First-principles data

compound & symmetry & system & method & remark & result \\
\hline
alpha-trilithium nitride & - & +1.5% biaxial strain in the (10-10) plane & PET-MAD-S 1.6 (machine-learned potential) & - & energy relative to the unstrained cell 2.015 meV/atom; mean in-plane stress, positive in tension 1.949 GPa \\
WVO4 & No. 65 & -0.5% uniaxial strain along [010] & PET-OMat-S (machine-learned potential) & doubtful: it relaxed to a cell whose proportions differ from the given one's by over 8% & energy relative to the unstrained cell 0.265 meV/atom; uniaxial stress, positive in tension -1.485 GPa \\